First-principles data

Q: What does HSE06 give for a sodium substitutional on magnesium (NaMg) in MgO (Fm$\bar{3}$m) (charge 0, spin 1/2, about Cs symmetry, nucleus: Mg with 6 O at 2.02 to 2.13 Å, 2.13 Å from the atom with the most spin) (remark: HSE06, which gave the structure, may spread the hole too far; its structure isn't quite that of the measured centre; the isotropic part lacks core polarization)?
A: The isotropic ²⁵Mg hyperfine coupling a is 7.07 MHz and the axial ²⁵Mg hyperfine coupling b (A∥ = a + 2b) is -0.66 MHz.